- Ag3Zn (Pm-3m): WC density of states within about 0.4 eV of the Fermi level 0.277 states/eV per atom
- TiNbAlC (P-3m1), W substituting for Ti, 1 in 8: DFT-PBEsol density of states within about 0.4 eV of the Fermi level 0.358 states/eV per atom
- CdPd5Se (P4/mmm), Pt dopant on a Pd site (Pt_Pd) (11-fold site), 20% Pt doping: DFT-PBE density of states within about 0.4 eV of the Fermi level 0.375 states/eV per atom
- ordered TiGe0.5Si1.5 (P2), Ga dopant on a Ge site (Ga_Ge) (site 1 of 2), substitution level 1/6: DFT-r2SCAN density of states within about 0.4 eV of the Fermi level 0.363 states/eV per atom
- TiTaNb4N6 (P3m1), C substituting for N (site 1 of 6), 16.7% C: DFT-PBE density of states within about 0.4 eV of the Fermi level 0.370 states/eV per atom
- Hf3Se4Te2 (P-3m1): DFT (LDA) density of states within about 0.4 eV of the Fermi level 0.204 states/eV per atom
- C14 Laves phase Re2Zr: AM05 density of states within about 0.4 eV of the Fermi level 0.948 states/eV per atom
- AlZr2 (I4/mcm), neutral N interstitial defect (N_i), 24-atom host supercell: r²SCAN+SOC density of states within about 0.4 eV of the Fermi level 0.856 states/eV per atom